1. Ga$_3$Te$_2$Se (C2/m), 2D slab, 2 monolayers: LDA ionization energy 5.16 eV